Computed values

Crystal  Symmetry  Method  Result
InZn2NaTe4  I-42m, tetragonal  r2SCAN, of the electrons alone, at long wavelengths  birefringence 0.061; refractive index 2.662
TlNaCl3  R3, rhombohedral  r2SCAN+rVV10  theoretical least direct gap 2.37 eV
Sn4NiLu  Cmcm, orthorhombic  r2SCAN  width of the hyperbolic range of photon energy 0.00 eV; chroma C* 3; lightness L* 83; redness a* -1; yellowness b* 2; least plasma energy over polarisations 2.64 eV
LuSI  Pmmn, orthorhombic  DD-r2SCANH with spin-orbit coupling  excess of the least direct gap over the band gap by DD-r2SCANH 0.00 eV